First-principles data

HSE06 predicts that Ag on Zr's site in monoclinic ZrO2 [P21/c] (charge 0, spin 1/2, about C1 symmetry, nucleus: Zr with 7 O at 2.08 to 2.18 Å, 2.08 Å from the atom with the most spin) (remark: a lower, rearranged state exists; the isotropic part is numerically unsure by about 3 MHz; the isotropic part lacks core polarization) has a ⁹¹Zr Fermi contact term A$_{iso}$ of 13.7 MHz.

RPBE//rev-vdW-DF2 gives the reaction CHCCHCHO* + O* → CHCCHCO* + OH* on Rh(100) an activation energy E$_{a}$ (reference: reactants adsorbed separately) of 1.31 eV.

PBEsol on rescaled r²SCAN geometries predicts that an excess fluorine atom in a-W$_{4}$N (single cell, highest saddle point on the lowest-barrier percolation path, W neighbors at 2.05, 2.07 and 2.50 Å, no ZPE correction) (remark: not checked against measurements; an unconverged hop may be higher; for H in metallic glasses such barriers are mostly above the measured ones; a learned potential made the glass) has a per-atom permeation barrier relative to gaseous F$_{2}$ of 0.68 eV.

rev-vdW-DF2 gives MoOCl4 adsorbed on Mo(110) precovered with 14.3 Al per nm² (1.12 nm² cell) (remark: this method missed its lab check on clean surfaces; it may split as it lands) an E$_{ads}$ (negative if bound) of -4.16 eV.